First-principles data

[GGA-PBE] LiZnPO4 [I-4], +1% uniaxial strain along [001]: average electron effective mass = 0.54 mₑ
[rVV10] MnSbS3 [R-3, rhombohedral], -1.6% biaxial strain in the (0001) plane: average electron effective mass = 0.84 mₑ
[WC] Mg3ZnO4 [Pm-3m]: average electron effective mass = 0.28 mₑ
[revPBE] LaSb5O12 [R-3m, rhombohedral], -2.4% biaxial strain in the (0001) plane: average electron effective mass = 0.97 mₑ
[DFT-LDA] high quartz (silica): average electron effective mass = 0.53 mₑ; vs lab value: SiO2 (amorphous): electron mass = 0.5 m_e (film, tunnelling effective mass, thermally grown thin oxide, Fowler-Nordheim tunnelling)
[GGA-PBEsol] ZrGeO4 [I41/a], +2.25% uniaxial strain along [001]: average electron effective mass = 0.84 mₑ
[PBE+D3(BJ)] WMo3S3Se5 [P3m1], -1.2% biaxial strain in the (0001) plane (remark: doubtful: the gap is so narrow that the bands may be inverted): average electron effective mass = 0.63 mₑ
[GGA-PBE] Mg2TiSiO6 [R3], +1.6% biaxial strain in the (10-10) plane: average electron effective mass = 2.07 mₑ
[GGA-PBEsol] InCu7O4 [C2/m] (remark: doubtful: the gap is so narrow that the bands may be inverted): average electron effective mass = 0.15 mₑ
[GGA-PBEsol] Ge3Si3N8 [P-6, hexagonal]: average electron effective mass = 0.37 mₑ
[PBE+D3(BJ)] PtZrS4 [P2/c, monoclinic]: average electron effective mass = 1.13 mₑ
[r²SCAN] bismuth oxide bromide [Pnma, orthorhombic], +0.75% biaxial strain in the (001) plane: average electron effective mass = 0.60 mₑ
[r²SCAN] ZnMgO2 [C2/m, monoclinic], -1.5% biaxial strain in the (001) plane: average electron effective mass = 0.30 mₑ
[GGA-PBEsol] MoSeTe [Pmmn, orthorhombic] (remark: doubtful): average electron effective mass = 0.55 mₑ
[RPBE] Zn2HgCd3S6 [Cm, monoclinic], -1.2% uniaxial strain along [100]: average electron effective mass = 0.15 mₑ
[optB88-vdW] Ti3Lu4O12 [R-3, rhombohedral], -2% biaxial strain in the (0001) plane (remark: doubtful): average electron effective mass = 1.61 mₑ